Formula & Symmetry & Theory & Remark & Largest local moment [Bohr magnetons] & Magnetisation μ$_{0M}$ [T] & Energy by which FM order is favored over the best competing order [meV per magnetic atom] \\
\hline
Cl$_{6}$Eu$_{2}$Sr & P$\bar{3}$m1, #164 & r2SCAN & the magnetic order is undecided & 6.91 & 0.64 & 0.0 \\